a-InGaZnO4 cooled at a rate of 3 × 10¹² K/s, Ga atom (bonded to 4 O; to 5 O without the defect; 2.13 Å from the defect) at an O vacancy holding one H (charge +1; as H on metal; the missing O was bonded to 2 Ga and 1 Zn; nearest metals Ga at 1.7 Å, Zn at 1.8 Å, Ga at 2.1 Å, Zn at 3.6 Å and In at 3.6 Å) | r2SCAN (remark: such values missed their lab check; a learned potential made the glass; includes a lasting rearrangement of the glass) | C_Q(⁷¹Ga) -21.4 MHz | η (EFG) 0.59
a-In–Ga–Zn–O with cation ratio In:Ga:Zn = 2:3:1, O vacancy holding one H (charge 0; as H on metal; the missing O was bonded to 2 In and 2 Ga; nearest metals In at 1.7 Å, Zn at 1.8 Å, Ga at 2.2 Å, Ga at 3.2 Å and Ga at 3.6 Å) | HSE06 on r²SCAN geometries (remark: not checked against measurements; a learned potential made the glass; it may ionize in a larger cell; this form is never the stable one in HSE06) | second-moment width √M2 of the full In, Ga and H ESR hyperfine envelope 190.0 mT | root-mean-square width of the entire electron spin resonance spectrum arising from indium, gallium and hydrogen hyperfine interactions (neglecting the nucleus that broadens it most) 28.3 mT | spin participation ratio (as a fraction of a cell of about 170 atoms) 0.046
unsupported 6-cation-layer (001) slab cleaved from ferroelectric o-HfO2 (Pca21), polar axis c, with 1 × (3 O replaced by 2 N) on each face per 26 Å² cell, faces named by its polarization as cut | LDA on r²SCAN+rVV10 geometries (remark: not checked against measurements; the film left that phase as it relaxed, and what it became depends on the search; rough, as the bare film leaves this phase) | ΔE per 3 O → 2 N substitution (vs. bare film, NH3 in, H2O out, negative if favorable) 5.475 eV
the gas-phase dissociation HfOBr → HfO + Br | CCSD(T)//ωB97X-D3(BJ) (remark: not checked against measurements) | D_0 3.45 eV
homogeneous gas-phase silylation step CuCl + Si2Cl6 → Cu(SiCl3) + SiCl4 | transition-state theory with Eckart tunneling on r²SCAN-D4//ωB97X-D3(BJ) (remark: not checked against measurements; overstated, as the saddle lies below the reactants) | log10 rate constant (cm3 molecule-1 s-1, 100 °C, high-P limit) -9.6 | log10 rate constant (cm3 molecule-1 s-1, 200 °C, high-P limit) -9.5 | log10 rate constant (cm3 molecule-1 s-1, 300 °C, high-P limit) -9.6 | log10 rate constant (cm3 molecule-1 s-1, 400 °C, high-P limit) -9.8
bare α-quartz SiO2(0001), closed by siloxane bridges, recoil ejection of O from the surface, kick along the outward normal to the O atom, which has 2 O-Si bonds to the surface and is outermost, 1.44 nm² cell at 0 K | r²SCAN molecular dynamics (remark: not checked against measurements; from the kinematics of one elastic head-on hit from behind, so not a sputtering threshold) | E_min for He ions to deliver the threshold recoil 16.0 eV | E_min for Ne ions to deliver the threshold recoil 10.4 eV | E_min for Ar ions to deliver the threshold recoil 12.5 eV | E_min for Kr ions to deliver the threshold recoil 19.0 eV | E_min for Xe ions to deliver the threshold recoil 26.4 eV | threshold electron energy for knock-on ejection 69.8 keV
wurtzite AlN(0001) thin film sandwiched between NiAl(110) electrodes under short-circuit conditions, 8 cation planes thick, CsCl-type NiAl strained to fit the film, abrupt single-domain model, planes counted from the interface that the polarization points away from | r²SCAN+rVV10 (remark: not checked against measurements; the electrode is strained by up to 6.0%) | mean cation Bader charge q_Bader in cation plane 7 2.39 e | mean cation Bader charge q_Bader in cation plane 8 2.27 e
wurtzite Al0.67Sc0.33N with La on 16.7% of the cation sites, (0001) film at -3% biaxial strain, one quasi-random Al24Sc16La8N48 cell, uniform polarization reversal through the layered hexagonal structure | HSE06 on r²SCAN+rVV10 geometries (remark: not checked against measurements) | activation barrier for ferroelectric switching 380.5 meV per formula unit
O-vacancy defect near the interface between Al2O3 and Al0.25Ga0.75N(0001), 3.0 Å into the amorphous Al2O3 from interface 1, the Ga face, (0001), of Al0.25Ga0.75N against Al2O3, at a site bonded to 4 Al | r2SCAN (remark: one site in one model; a lower structure may be missing; the same calculation in HSE06 missed its lab check) | effective correlation energy U for defect charge q = +1 0.22 eV
CH2CH2CH2CHCH ring adsorbed on Mo(321) | rev-vdW-DF2 | change in zero-point energy upon adsorption -0.03 eV | sum of net atomic Bader charges over the adsorbate -0.59 e | adsorption-induced work function change at a coverage of one adsorbate per 1.11 nm² -0.49 eV | highest harmonic wavenumber of the adsorbate 3005 cm-1
clean Cu(111), reaction [C6H5S]* + HfCl4 → Cl* + [C6H5S]HfCl3 at a full inhibitor layer of benzenethiol (bound by PhSH → C6H5S* + ½ H2; 5.4 per nm²), 1.48 nm² cell, gas at 10 Pa | transition-state theory on rev-vdW-DF2//r²SCAN+rVV10 (remark: not checked against measurements; a higher saddle may lie on the way; an inhibitor lifts off the surface, over an unknown barrier; from a constrained structure, not a true saddle; with estimated vibrations) | log10 of the net rate per site in s⁻¹ at 150 °C, ignoring competing reactions -8.6 | log10 of the net rate per site in s⁻¹ at 250 °C, ignoring competing reactions -7.0 | log10 of the net rate per site in s⁻¹ at 350 °C, ignoring competing reactions -5.8
bond scission in adsorbed CH2N yielding CH2* + N* on the Hf/N termination of HfN(100) | RPBE//rev-vdW-DF2 (remark: not checked against measurements; the program warned about an electronic state) | ΔE of reaction with adsorbates at infinite separation 1.28 eV
a-In–Ga–Zn–O with cation ratio In:Ga:Zn = 4:2:3, In atom (bonded to 5 O and 1 H; to 5 O without the defect; 2.16 Å from the defect) at an O vacancy holding one H (charge +1; as H on metal; the missing O was bonded to 3 In; nearest metals In at 2.0 Å, In at 2.5 Å, Zn at 2.8 Å, In at 2.9 Å and In at 3.3 Å) | r2SCAN (remark: such values missed their lab check, which had only other elements; a learned potential made the glass) | C_Q(¹¹⁵In) -334 MHz | η (EFG) 0.44
Ru [P63/mmc], (0001) cleavage with Si replacing Ru atoms at the fracture plane, 3.95 Si per nm² or 1 per 4 primitive cells of the plane, neutral cell, cut between atomic planes 2.13 Å apart | RPBE on rescaled r²SCAN geometries (remark: not checked against measurements; may be of another magnetic state) | change in unrelaxed cleavage energy per Si atom with respect to the pristine crystal -0.98 eV | ideal cleavage strength (rigid separation, estimated at the opening where the r2SCAN stress peaks) 32.0 GPa | relative change in peak traction compared with the pure crystal, estimated at the r2SCAN peak opening -8.4 %
Si(100)-(2×1):Br with one Br on each dimer atom, etch step (*Si)2(*SiBr)SiBr + H(g) → Si-H-Si, with the radical bridging the two atoms whose bond has parted (H• breaking the Si-Si dimer bond), 1.18 nm² cell | RPBE//r²SCAN+rVV10 (remark: not checked against measurements) | binding energy of the reactant on the surface before reaction (negative if bound) 0.09 eV
bare TiN(100), reaction [C2H6N]* + Mo(PhEt)2 → [C2H6N]Mo(PhEt)* + PhEt (Mo(PhEt)2 = bis(ethylbenzene)molybdenum) at a full inhibitor layer of bis(dimethylamino)dimethylsilane (bound by SiMe2(NMe2)2 → SiC4H12N* + C2H6N*; 1.1 per nm²), less one molecule per cell,, 1.78 nm² cell, gas at 10 Pa | transition-state theory on optB88-vdW//r²SCAN+rVV10 (remark: not checked against measurements; from a constrained structure, not a true saddle; its electronic state is in doubt; the true top may be higher; with estimated vibrations) | log10(k/s⁻¹) from the adsorbed state at 250 °C -8.2